Al (space group Pa-3) | DFT (PBEsol) (remark: doubtful) | average DOS within approximately ±0.2 eV of the Fermi level 0.413 states/eV per atom
Pd2CuIn (space group P4/mmm) | WC | average DOS within approximately ±0.2 eV of the Fermi level 0.211 states/eV per atom | average Fermi velocity 6.099 10⁵ m/s
Sc<sub>2</sub>RuCu (space group Fm-3m) | HSE06 hybrid DFT | average DOS within approximately ±0.2 eV of the Fermi level 0.482 states/eV per atom | average Fermi velocity 6.339 10⁵ m/s | Voigt–Reuss–Hill shear modulus 50.36 GPa | E<sub>VRH</sub> 132.9 GPa | c<sub>11</sub> 180.8 GPa | c<sub>12</sub> 93.17 GPa
HfZr<sub>4</sub>Zn (space group P4/mmm) | LDA (VWN) | average DOS within approximately ±0.2 eV of the Fermi level 1.337 states/eV per atom